[PBEsol] Ge2SSe (Cm), neutral Se vacancy (site 2 of 4), 48-atom cell: mean radial displacement of the defect's first coordination shell (positive outward) = -0.134 Å, maximum displacement of a host atom from its unrelaxed position = 0.260 Å
[r2SCAN+SOC] ordered Ge₁.₇₅Si₀.₂₅C (P3m1), neutral missing Ge atom (site 2 of 7), periodic cell with 36 atoms: density of states within about 0.4 eV of the Fermi energy = 0.147 states/eV per atom
[r2SCAN] HfCoSi (Pnma): ΔHf = -0.82 eV per atom
[AFQMC] MgBeC (F-43m): bulk elastic modulus = 133 GPa
[PBEsol] VNbW₂O₁₀ (P4mm), neutral missing O atom (next to 1 Nb), periodic cell with 28 atoms (remark: doubtful): M_tot per cell = 0.270 μ_B
[r2SCAN] NbMo₅Pt₂ (P-4m2), Zn-for-Pt substitution, on 1 of 8 sublattice sites: energy of substitution = 0.53 eV
[HSE12s] LaPdZnGa₂ (I-4m2), (100) surface, 6.5 Å slab: computed energy band gap = 0.00 eV
[PBEsol] Ir2ZnAl (P4/mmm), Ag substituting for Ir, 1 in 16: lattice parameter a = 2.991 Å, lattice parameter c = 6.012 Å, mean dopant–neighbour distance over the 8 closest atoms = 2.644 Å, relative change in mean atomic volume = 0.755 %
[HSE06] H₂Cd₂O₃, neutral missing O atom (6-fold site) in a sheet, periodic cell with 28 atoms: electron affinity χ = 1.26 eV
[r2SCAN+rVV10] ZrTi3CrC5 (R3m), neutral C vacancy (site 1 of 5), 40-atom cell, from the pure elements (remark: doubtful: the cells may differ in a second way, such as a distortion that only some of them made, so their differences needn't come from the stated change): energy of formation = 1.05 eV
[HSE06] Cd6Se5Te (Pm), Zn substituting for Cd (site 5 of 6), 1 in 12: computed largest gap near EF = 1.199 eV, computed occupied-unoccupied gap = 1.199 eV
[HSE06] BaRuIrAs₂, (100) thin film, roughly 8 Å in thickness, outermost Ru sites occupied by Co: magnetization M = 0.19 μB/atom
[rVV10] hexagonal gallium telluride, P-for-Te substitution, on 1 of 16 sublattice sites: density of states within about 0.4 eV of the Fermi energy = 0.112 states/eV per atom
[MACE-MPA-0 (machine-learned potential)] Ba2PrSbO6 (R-3), neutral Ba-on-Pr antisite, 40-atom cell, from the pure elements: energy of formation = 3.74 eV
[r2SCAN] WTiSiGe₃ (C2): volume = 15.1 Å³ per atom
[BEEF-vdW] Rh₃Sn₄ (P-1): density of states within about 0.4 eV of the Fermi energy = 0.525 states/eV per atom
[r2SCAN] Mg₃CdZn₂O₆ (P-4m2), La-for-Mg substitution (site 2 of 2), on 1 of 12 sublattice sites: lattice parameter a = 3.354 Å, lattice parameter c = 13.77 Å, mean dopant–neighbour distance over the 4 closest atoms = 2.246 Å, relative change in mean atomic volume = 3.356 %
[PET-OMat-S (machine-learned potential)] Ga6PAs5 (C2), (100) surface, 17.9 Å film: γ_surf = 0.55 J/m²
[HSE06] chromium sulfide chloride (P3m1), 2D slab, 1 monolayer: max. atomic spin moment ms = 3.016 μ_B
[PBEsol] Zr₂Ir₃Ni₃ (Pmmm), Cu-for-Ni substitution (next to 6 Ir, 2 Ni and 4 Zr), on 1 of 12 sublattice sites: density of states within about 0.4 eV of the Fermi energy = 0.764 states/eV per atom
[LAK] Mo3B4 (Immm) (remark: doubtful: it includes the strain energy of another functional's geometry): ΔHf = -0.40 eV per atom
[HSEsol+SOC] barium hafnium sulfide (Cmcm): computed largest gap near EF = 1.192 eV, computed occupied-unoccupied gap = 1.192 eV
[LDA] ScZr4N5 (I4/m), (110) surface, 20.3 Å film: density of states within about 0.2 eV of the Fermi energy = 0.287 states/eV per atom
[PET-OMat-S (machine-learned potential)] In₆AlAs₅Sb₂ (P1), neutral In self-interstitial, 28-site supercell, all Δμ = 0 relative to the elemental phases: energy of formation = 1.81 eV